Formula & Case & Method & Remark & Arrhenius activation energy of the surface reaction starting from the adsorbed state at 250 °C [eV] & log10 of the forward rate constant from the adsorbed state (s⁻¹) at 250 °C & log10(k_−1/s⁻¹) for the reverse step at 250 °C & log10 of the reaction probability at 250 °C \\
\hline
amorphous HfO2 with 6.7 OH per nm² & reaction O-H* + InMe3 → O-InMe2* + CH4 (InMe3 = trimethylindium) at a full inhibitor layer of (dimethylamino)trimethylsilane (bound by SiMe3(NMe2) + H* → SiC3H9* + C2H7N; 2.5 per nm²), 1.19 nm² cell, gas at 10 Pa & transition-state theory on rev-vdW-DF2//r2SCAN+rVV10 & not checked against measurements; one patch of a glass that a learned potential made; with estimated vibrations & 0.46 & 8.8 & 1.4 & -9.2 \\